We ran r2SCAN+rVV10 on an F atom (bonded to C, and to Zr of the surface) of intact adsorbed CHF3 on bare m-ZrO2(-111) surface (surface coverage 0.75 nm⁻²) and found that its bond length F-C is 1.37 Å, its bond length F-Zr (to the surface) is 2.54 Å and its height above the adsorbate-free surface's top heavy atom is 1.3 Å.
We ran r2SCAN+rVV10 on an F atom (bonded to C, and to Ta of the surface) of intact adsorbed CHF3 on clean cubic TaN(100) in a distorted geometry (surface coverage 0.65 nm⁻²) (remark: the thin slab distorts; the surface is metastable, as it has a lower form) and found that its bond length F-C is 1.38 Å, its bond length F-Ta (to the surface) is 2.47 Å and its height above the adsorbate-free surface's top heavy atom is 1.8 Å.